Calculated properties

N_O with added F near the a-HfO₂/a-In₂O₃ interface, 5.5 Å deep in a-In₂O₃, measured from interface 1 / DFT-HSE06 (remark: one site in one model; one charge is only metastable; the glass itself may hold the carrier; includes a wider rearrangement of the stack; an unsure charge correction; this method missed its lab check) / thermodynamic transition level ε(+4/+3) relative to the valence band maximum of amorphous In₂O₃: 3.03 eV